diffusion of S through the fcc Ir lattice by RPBE (remark: the same calculation in r2SCAN missed its lab check) → migration barrier of the pair of substitutional S and a vacancy on Ir sites 1.83 eV
(CH<sub>3</sub>)<sub>3</sub>CNH<sub>2</sub>* dissociating into CH<sub>3</sub>C(CH<sub>2</sub>)(CH<sub>3</sub>)NH<sub>2</sub>* and H* on Mo (110) precovered with 1.1 methylbenzene per square nanometre, supercell area of 1.75 nm² by harmonic transition-state theory on RPBE//rev-vdW-DF2 (remark: may be too fast, as any rise to the separated fragments isn't counted) → log10 of the forward rate constant in s⁻¹ (200 °C) 3.8, log10 of the forward rate constant in s⁻¹ (300 °C) 5.3, log10 of the forward rate constant in s⁻¹ (400 °C) 6.3
Hf<sub>0.5</sub>Zr<sub>0.5</sub>O<sub>2</sub> in the antipolar Pbca structure with a cation-site Ti doping level of 12.5%, epitaxially strained to the (001) plane of the polar phase at -2% biaxial strain, in its own lowest-energy orientation, single Hf<sub>14</sub>Zr<sub>14</sub>Ti<sub>4</sub>O<sub>64</sub> SQS by PBEsol (remark: not checked against measurements) → energy relative to the polar Pca21 film -31.1 meV per formula unit
A-type La<sub>2</sub>O<sub>3</sub>, Co<sub>La</sub> defect, N↑ − N↓ equivalent to 4 μB at q = 0 and 3 μB at q = -1 by HSE06 (remark: such energies were too low in their lab check) → vertical emission energy if radiative (electron capture at charge 0) 1.87 eV, vertical photoionization energy (electron release from charge -1) 4.43 eV
a-Al<sub>3</sub>O<sub>3</sub>N, reaction Al-O + NH3 → Al-NH2 + H-O of one molecule with one Al-O bond, one typical site, r(Al–O) = 1.77 Å, CN of attacked Al = 3 O + 1 N, CN of leaving O = 3 Al, θ(Al–O–Al) = 112°, 114° from the reacting bond by rev-vdW-DF2 on r2SCAN+rVV10 geometries (remark: barely checked against measurements; a learned potential made the glass; other bonds change too; probably about 0.2 eV too low, to judge by coupled cluster on molecules; the search is unsure in glasses with a metal; the attacked bond doesn't fully break; a higher saddle may lie on the way) → transition-state energy (relative to the free gas and the empty glass) 3.37 eV
non-crystalline In–Ga–Zn oxide with [In]:[Ga]:[Zn] = 3:2:1, O atom (neighbours Ga at 1.87 Å (which has 4 O), Ga at 1.93 Å (4 O), In at 2.13 Å (6 O); 1.46 Å from the defect) at an O vacancy (charge +2; the missing O was bonded to 1 In and 2 Ga; nearest metals Ga at 1.7 Å, In at 2.4 Å, Ga at 2.9 Å, Ga at 3.0 Å and In at 3.4 Å), broadening width 1 eV, energies corrected to reproduce the experimental peak in ZnO by r2SCAN with half a core hole (remark: not checked against measurements; a learned potential made the glass; includes a lasting rearrangement of the glass) → peak cross-section of the O K-edge absorption (the only peak) 1.35 Mb
gallium zinc oxide (amorphous, 2 Ga per 1 Zn), O atom (bonded to 2 Ga and 1 Zn; 3.83 Å from the defect) at interstitial H (charge -1; as H on metal; nearest metals Zn at 1.6 Å, Ga at 1.9 Å, Ga at 2.9 Å, Ga at 2.9 Å and Ga at 3.0 Å) by LAK on r2SCAN geometries (remark: such values missed their lab check; a learned potential made the glass; usually not the lowest form at this charge) → quadrupole coupling C_Q of ¹⁷O 4.95 MHz
Mo3Si (space group Pm-3n), W on Mo's site, rich limits set by the pure elements or spontaneous vacancies, ignoring other compounds by r2SCAN (remark: not checked against measurements) → solution energy (Mo-rich, W from bulk W) 0.36 eV, solution energy (Si-rich, W from bulk W) -0.08 eV
non-crystalline In–Ga–Zn oxide with [In]:[Ga]:[Zn] = 2:1:3, O atom (bonded to 2 In and 2 Zn; 2.66 Å from the defect) at an O vacancy holding one H (charge -1; as H on metal; the missing O was bonded to 2 In and 2 Zn; nearest metals Zn at 1.8 Å, Zn at 1.9 Å, In at 2.4 Å, In at 3.1 Å and Zn at 3.5 Å) by r2SCAN (remark: such values missed their lab check; a learned potential made the glass; the structure isn't a minimum in HSE06; it may ionize in a larger cell; metals trap two of the electrons, and in HSE06 such forms are almost never as stable as charge +1) → quadrupole coupling C_Q of ¹⁷O -1.64 MHz, field-gradient asymmetry η 0.57
clean Rh(111), ordered monolayer of the phosphonic acid C10H6F17O3P (R-PO(OH)2 → RPO3H* + ½ H2, R = 1H,1H,2H,2H-perfluorodecyl), molecular coverage 3.22 nm⁻², 2 per periodic cell by optB88-vdW on rev-vdW-DF2 geometries (remark: this kind of calculation missed its lab check; such changes were mostly too negative; noisy by about 0.05 eV) → change in work function on coating -0.63 eV
α-cristobalite SiO2(101) with 4.9 single silanols per nm², band of the bend of OH bonded to Si (mixed with the Si-O stretch of OH bonded to Si; motion of the slab's own bonds; the lower in wavenumber of 2 such; one mode per cell), 1.6 nm² cell by HSE06-D3(BJ) (remark: such values missed their lab check in r2SCAN+rVV10) → harmonic wavenumber 946 cm-1
N on O's site with added F near the interface of amorphous SiO2 on amorphous InGaZnO4 (model 2), 1.5 Å into the amorphous InGaZnO4 from interface 1 by HISS (remark: one site in one model; the glass itself may hold the carrier; includes a wider rearrangement of the stack; the same calculation in HSE06 missed its lab check) → transition level above valence band of amorphous InGaZnO4 (0/-1) 3.09 eV
initially bare monoclinic HfO2(-111), after adsorbing 10.7 HBr per nm², reaction HBr(g) → HBr(surface, split or whole), 1.31 nm² cell by HSE06//r2SCAN+rVV10 (remark: not checked against measurements; a rebuilt layer, which a real surface needn't reach) → mean reaction energy (from 6.9 per nm² up to this coverage) -0.07 eV
indium gallium oxide (amorphous, 2 In per 1 Ga), O atom (of a hydroxyl; neighbours In at 2.13 Å (which has 6 O), In at 2.16 Å (6 O); H at 0.985 Å; 0.98 Å from the defect) at interstitial H (charge +1; as a hydroxyl; nearest metals In at 2.5 Å, In at 2.6 Å, In at 2.7 Å, In at 2.7 Å and Ga at 3.2 Å) by r2SCAN with half a core hole (remark: such values missed their lab check; a learned potential made the glass) → shift of the onset of the O K-edge absorption (relative to the same atom without the defect) 1.60 eV, shift of the centroid of the O K-edge absorption (relative to the same atom without the defect) 1.29 eV
Si–N bond cleavage in Si(NH<sub>2</sub>)F<sub>2</sub>-N(SiH<sub>3</sub>)<sub>2</sub> (a silicon nitride cluster model) by HF<sub>2</sub>⁻ with NH<sub>4</sub>⁺ in aqueous solution, 3 more waters included explicitly, 1 mol dm⁻³ etchant with its components already associated, proceeds associatively by ωB97M-V/SMD//B3LYP-D4 (remark: this method missed its lab check; the change with temperature is unreliable; probably overstates the barrier, as another protonated group would leave first; ωB97M-V's Si-N barriers are far below those from measured etch rates) → Gibbs energy barrier at 80 °C (largest rise from the reactants or any minimum reached first) 42.9 kJ/mol, log10 of the Eyring rate per bond in s⁻¹ (80 °C, 1 mol/L of preassociated etchant) 6.5
bixbyite Y<sub>2</sub>O<sub>3</sub>, F<sub>O</sub> defect, N↑ − N↓ equivalent to 0 μB at q = +1 and 1 μB at q = 0 by r2SCAN (remark: this method missed its lab check) → transition level above valence band (+1/0) 4.30 eV, transition level below conduction band (+1/0) 0.38 eV
amorphous InGaZnO<sub>4</sub>, O atom (bonded to 2 In and 2 Zn; 2.61 Å from the defect) at an O vacancy with one H 2.4 Å away (charge -1; as H on metal; the missing O was bonded to 3 In and 1 Ga; the metals nearest to the vacant site are Ga at 1.4 Å, In at 1.9 Å, In at 2.1 Å, In at 2.5 Å and Ga at 3.4 Å) by LAK on r2SCAN geometries (remark: such values missed their lab check; a learned potential made the glass; it may ionize in a larger cell; metals trap two of the electrons, and in HSE06 such forms are almost never as stable as charge +1) → quadrupole coupling C_Q of ¹⁷O 3.77 MHz
PtSe<sub>2</sub> monolayer on a polar CuGaP<sub>2</sub>Se<sub>6</sub> monolayer, commensurate √3×√3/1×1 stack, 30° relative rotation, matching strain applied to the polar layer, its dipole moment directed towards PtSe<sub>2</sub>, which faces its copper side by rev-vdW-DF2 with spin-orbit coupling (remark: not checked against measurements) → conduction band offset (PtSe2's edge minus the polar layer's) 0.087 eV, conduction band edge of PtSe2 relative to the vacuum below the polar layer -4.880 eV
W_Zn near the a-Al<sub>2</sub>O<sub>3</sub>/a-InGaZn<sub>4</sub>O<sub>7</sub> interface, distance from interface 1 into the amorphous InGaZn<sub>4</sub>O<sub>7</sub>: 2.7 Å by HISS (remark: one site in one model; shallow levels aren't counted) → stable charge across the gap of amorphous InGaZn4O7 4 e
third transition state for cleavage of the Si–O bond in the SiO<sub>2</sub> cluster model SiF<sub>3</sub>-OSiH<sub>3</sub> by HF<sub>2</sub>⁻ in aqueous solution, 4 further explicit waters, etchant at 1 mol/L, associative path; at this point: Si-O breaks by ωB97M-V/SMD//B3LYP-D4 → Si-O Wiberg bond order (bond to the leaving group) 0.04, intrinsic atomic orbital charge on the central Si 2.08 e, intrinsic atomic orbital charge on the leaving O -0.90 e
Si<sub>2</sub>H<sub>6</sub>/GaN(0001) with NH<sub>2</sub> and NH<sub>3</sub> on the top-layer Ga atoms in a 3:1 ratio, associative (non-dissociative) adsorption at 0.95 nm⁻² by HSE06-D3//r2SCAN+rVV10 (remark: not checked against measurements; the slab has an unscreened polarization field) → adsorption energy (negative if bound) -0.39 eV
IrAl (space group Pm-3m), vacancy-mediated Co diffusion, occupying the Al lattice site, associated with a missing Al atom by r2SCAN → Bader charge of Co (at the transition state) 0.49 e, magnetic moment of Co (at the transition state) 1.95 μB, relaxation volume (at the transition state) 0.1 Å³, shortest Co-Ir distance (at the transition state) 2.35 Å
CH<sub>2</sub>CHCH* → CHCHCH* + H* on the Al-terminated NiAl(100) surface by optB88-vdW//rev-vdW-DF2 (remark: the same calculation in rev-vdW-DF2 missed its lab check) → activation barrier from the adsorbed reactant 0.88 eV
Cu (space group Fm-3m), vacancy-mediated K diffusion, occupying the Cu lattice site, associated with a missing Cu atom by r2SCAN → Bader charge of K (at the transition state) 0.56 e, magnetic moment of K (at the transition state) 0 μB, relaxation volume (at the transition state) 14.5 Å³, shortest K-Cu distance (at the transition state) 2.62 Å
interstitial O near the interface of amorphous HfO2 on amorphous InGaZnO4, 0.8 Å into the amorphous InGaZnO4 from interface 2, bonded to 1 Hf + 1 In + 1 O at charge +1, bonded to 1 Ga + 2 Hf at charge -2 by r2SCAN (remark: one site in one model; one charge is only metastable; the glass itself may hold the carrier; includes a wider rearrangement of the stack; not converged with the cell's size; the same calculation in HSE06 missed its lab check) → transition level above valence band of amorphous InGaZnO4 (0/-2) 1.72 eV
bare cubic TaN(100), distorted, reaction MoO2Cl* → MoO2* + Cl* (further dissociation; following MoO2Cl2 → MoO2Cl* + Cl*; the grafted Mo is bonded to one N and one Ta of the surface), 1.54 nm² supercell by r2SCAN+rVV10 (remark: not checked against measurements; a higher saddle may lie on the way; its electronic state is in doubt; other bonds change too; the forward barrier counts from a state in which a bond has already changed; the ideal slab's distortion is peculiar to this cell; the saddle covers only a later part of the step; the saddle may be that of another motion; the starting surface has a lower form) → activation barrier (from the start of the path) 0.02 eV
β-Ga<sub>2</sub>O<sub>3</sub> (space group C2/m), S<sub>O</sub>-V<sub>O</sub>, at O sites with 3 Ga neighbors (average 1.91 Å) and 4 Ga neighbors (average 2.01 Å), spin moment 0 μB in the +2 charge state and 1 μB in the +1 charge state, with the +1 charge state in a metastable structure by HSE06 (remark: one charge is never the lowest (negative U); the host also self-traps holes; such barriers missed their lab check, and real ones can be far lower) → classical capture barrier from the configuration-coordinate curves (hole capture at charge +1) 1.71 eV
NbN (space group Fm-3m), stretched equally in all directions within (110), thickness unconstrained by RPBE (remark: in r2SCAN the structure is unstable, or nearly so, even before it's strained) → mean in-plane true stress (at 0.8% biaxial strain) 3.46 GPa, mean in-plane true stress (at 2% biaxial strain) 8.69 GPa, mean in-plane true stress (at 4% biaxial strain) 16.2 GPa, mean in-plane true stress (at 6% biaxial strain) 21.7 GPa, mean in-plane true stress (at 8% biaxial strain) 24.9 GPa, mean in-plane true stress (at 10% biaxial strain) 27.4 GPa
AlN, Zr<sub>Al</sub>-N<sub>i</sub>, charge -2, Cs symmetry, local vibrational mode: the 3rd highest of 3, mostly of atoms other than the defect's N by r2SCAN → harmonic wavenumber 1025 cm-1, harmonic wavenumber (72-site cell, one k-point) 1019 cm-1, harmonic wavenumber (¹⁵N in place of ¹⁴N at the defect's N) 1023 cm-1, harmonic wavenumber (¹⁵N in place of ¹⁴N at an N 2.31 Å from the defect's N) 1000 cm-1
amorphous Ga-Zn oxide (Ga:Zn = 1:1), O atom (bonded to 1 Ga and 2 Zn; to 1 Ga and 3 Zn without the defect; 3.14 Å from the defect) at an O vacancy (charge 0; the missing O was bonded to 1 Ga and 3 Zn; nearest metals Zn at 1.4 Å, Zn at 1.8 Å, Zn at 2.1 Å, Ga at 2.2 Å and Ga at 3.5 Å) by LAK on r2SCAN geometries (remark: such values missed their lab check; a learned potential made the glass) → quadrupole coupling C_Q of ¹⁷O 3.70 MHz
the reaction Ni(CO)* → Ni* + CO* on Al-terminated Ni2Al3(10-11) by rev-vdW-DF2 → Ni-C distance in the transition state (breaking bond) 2.59 Å, magnitude of the transition state's imaginary frequency (rigid slab) 110 cm-1, net Bader charge on the adsorbate in the transition state -2.45 e, zero-point correction to the forward barrier -0.05 eV
indium zinc oxide (amorphous, 5 In per 1 Zn), O atom (of a hydroxyl; neighbours In at 2.23 Å (which has 6 O), In at 2.26 Å (5 O), In at 2.28 Å (5 O); H at 0.984 Å; 0.98 Å from the defect) at interstitial H (charge +1; as a hydroxyl; nearest metals In at 2.4 Å, In at 2.6 Å, Zn at 2.8 Å, In at 2.8 Å and In at 2.8 Å) by LAK on r2SCAN geometries (remark: such values missed their lab check; a learned potential made the glass) → quadrupole coupling C_Q of ¹⁷O -5.46 MHz, field-gradient asymmetry η 0.38